First-principles data

| Formula | Symmetry | Method | Result |
|---|---|---|---|
| TlPb8O4Br9 | P4/n | r2SCAN+rVV10 | hole mass (in the ab plane) 4.2 m_e; hole mass (along c) 2.8 m_e |
| C2H4LiO5P | P2_1/c | r2SCAN+rVV10 | hole mass (at 2° from the normal to the bc plane) 8.0 m_e; hole mass (at 2° from c) 23 m_e; hole mass (along b) 44 m_e |
| Rb3OCl | Pnma | r2SCAN+rVV10 | hole mass (along b) 3.9 m_e |
| Li2MgNiF6 | R3 | r2SCAN+U | hole mass (in the ab plane) 25 m_e; hole mass (along c) 15 m_e |
| Cs3NaAg2As2 | Pm | r2SCAN+rVV10 | hole mass (at 4° from the normal to the ab plane) 2.8 m_e; hole mass (along b) 3.2 m_e; hole mass (at 4° from a) 7.4 m_e |
| Al2VO4(OH)3 | C2/m | DFT-r2SCAN | hole mass (along b) 2.1 m_e; hole mass (at 4° from a) 2.6 m_e; hole mass (at 4° from the normal to the ab plane) 31 m_e |
| C28H24N6NiO4S4 | P-1 | r2SCAN+rVV10 | hole mass (along b) 2.4 m_e |
| Rb3LiS2 | Ibam | r2SCAN+rVV10 | hole mass (along c) 1.3 m_e; hole mass (along a) 5.0 m_e; hole mass (along b) 13 m_e |
| Ba2ScF8 | C2/m | DFT-r2SCAN | hole mass (along b) 12 m_e; hole mass (at 3° from the normal to the ab plane) 13 m_e; hole mass (at 3° from a) 25 m_e |
| GeO | Pbcm | r2SCAN+rVV10 | hole mass (along a) 0.93 m_e; hole mass (along b) 3.1 m_e; hole mass (along c) 3.6 m_e |
| C12H24Cl2CuMn2N4O8 | P-1 | r2SCAN+rVV10 | hole mass (along a) 10 m_e |
| RbLiZnPo2 | I-4m2 | r2SCAN+rVV10 | hole mass (in the ab plane) 0.72 m_e; hole mass (along c) 0.88 m_e |
| calcium hexafluoroarsenate | P-4m2 | r2SCAN+rVV10 | hole mass (in the ab plane) 8.5 m_e; hole mass (along c) 3.9 m_e |
| RbNaSeO4 | P6_3 | DFT-r2SCAN | hole mass (in the ab plane) 27 m_e; hole mass (along c) 5.5 m_e |
| HfNF | Pmmn | r2SCAN+rVV10 | hole mass (along b) 0.37 m_e; hole mass (along a) 0.43 m_e |
| TlAuBr2 | C2/m | r2SCAN+rVV10 | hole mass (along b) 0.54 m_e; hole mass (at 3° from the normal to the ab plane) 0.82 m_e; hole mass (at 3° from a) 1.7 m_e |
| potassium pentaselenide | P2_12_12_1 | r2SCAN+rVV10 | hole mass (along a) 1.8 m_e; hole mass (along b) 3.4 m_e; hole mass (along c) 14 m_e |
| BiMnS2Br | C2/m | DFT-r2SCAN | hole mass (along a) 0.65 m_e; hole mass (along b) 0.77 m_e; hole mass (along c) 4.0 m_e |
| ZnC8O4F4·4H2O | P-1 | r2SCAN+rVV10 | hole mass (at 3° from a) 6.1 m_e; hole mass (at 16° from the normal to the ac plane) 36 m_e |
| Bi2CdO6 | P321 | DFT-r2SCAN | hole mass (in the ab plane) 6.6 m_e; hole mass (along c) 6.5 m_e |
| C4H9NO2 | C2/c | r2SCAN+rVV10 | hole mass (normal to the ab plane) 1.9 m_e; hole mass (along a) 15 m_e; hole mass (along b) 17 m_e |
| Dy4O4Se3 | Amm2 | DFT-r2SCAN | hole mass (along b) 0.34 m_e; hole mass (along a) 0.71 m_e; hole mass (along c) 2.8 m_e |
| BaMnO2 | Pnma | r2SCAN+U | hole mass (along b) 11 m_e; hole mass (along c) 35 m_e; hole mass (along a) 44 m_e |
| copper metaphosphate | C2/c | DFT-r2SCAN | hole mass (at 2° from the normal to the bc plane) 4.7 m_e; hole mass (along b) 26 m_e |